clean (0001) surface of β-Si₃N₄, N atom (in C2H6N; bonded to 2 C, and to Si of the surface) of the adsorbed product of the step SiMe3(NMe2) → SiMe3* + NMe2*, adsorbate coverage of 0.67 per nm² / HSE06 ΔSCF on r²SCAN+rVV10 geometries (remark: its lab check passed, but had no case like this; the surface is metastable, as it has a lower form; the product may have lower forms) / E_B(N 1s) (adsorbate-free surface E_vac = 0, calibrated to one experimental line): 403.78 eV / binding energy offset of the nitrogen 1s photoemission peak from the substrate's own peak: 1.12 eV
amorphous SiO₂ surface at a coverage of 4.1 OH per nm², N atom (in C4H12NSi; bonded to 2 C and Si; accepting an H bond from O) of the adsorbed product of the step O-H* + SiMe2(NMe2)2 → O-SiMe2(NMe2)* + HNMe2, adsorbate coverage of 0.69 per nm² / HSE06 ΔSCF on r²SCAN+rVV10 geometries (remark: its lab check passed, but had no case like this; one small patch, and a learned potential made the glass; the surface is metastable, as it has a lower form; the product may have lower forms) / E_B(N 1s) (adsorbate-free surface E_vac = 0, calibrated to one experimental line): 404.66 eV